| Compound | Space group | System | Theory | Remark | Result |
|---|---|---|---|---|---|
| Ni2BaSi2 | Cmcm | - | r²SCAN, from the optical spectrum | - | plasma energy of the free electrons 3.21 eV |
| SnGaCuSe4 | I-4 | - | DD-RSH-CAM with spin-orbit coupling | - | calculated excess of the least direct gap over the band gap by DD-RSH-CAM 0.00 eV |
| CaInBr3 | Cmcm | - | r2SCAN | - | density 4.00 g/cm³; energy above competing phases -2 meV/atom; cohesive energy 3.39 eV/atom |
| K2Cu3Ge5O14 | P-1 | - | r²SCAN+U | with a line 98% as strong at 463 cm⁻¹ | frequency of the strongest infrared line 780 cm⁻¹ |
| Te2O5 | P21 | temperature: 300, mass of: O, mass: 127.6 | Boltzmann equation in r²SCAN, with O's mass set to 127.6 | - | share of the lattice thermal conductivity that is tunnelling between modes at 300 K by the Boltzmann equation in r2SCAN, with one element's mass changed 6.78 %; share of the heat-carrying phonons' scattering that is by four-phonon collisions at 300 K by the Boltzmann equation in r2SCAN, with one element's mass changed 8.8 %; free path beyond which half of the heat is carried at 300 K by the Boltzmann equation in r2SCAN, with one element's mass changed 12.8 nm; lattice thermal conductivity along a at 300 K by the Boltzmann equation in r2SCAN, with one element's mass changed 3.57 W/(m K); lattice thermal conductivity along b at 300 K by the Boltzmann equation in r2SCAN, with one element's mass changed 4.27 W/(m K); lattice thermal conductivity along c at 300 K by the Boltzmann equation in r2SCAN, with one element's mass changed 1.66 W/(m K) |
| V5Li3O10 | P-1 | - | HSE06, on the structure from r²SCAN+U | - | electronic permittivity 4.56 |
| Hf7CeO16 | P1 | - | HSE06 | - | calculated band gap 3.85 eV |
| Mn3Ni | P-4m2 | double counting: fixed, bands: r2scan, kelvin: 600, wavelength: 5000 | r²SCAN+DMFT at 600 K with a fixed double counting | - | paramagnet's gap in DMFT's optics 0.0 eV; reflectance at 5000 nm by DMFT 84 %; absorption coefficient at 5000 nm by DMFT 28.0 per μm; weight of the conductivity under 0.5 eV by DMFT, as a share of the bands' 55 %; solar absorptance of a flat surface by DMFT 32.5 %; daylight transmittance of a metal's 10 nm film by DMFT 19 % |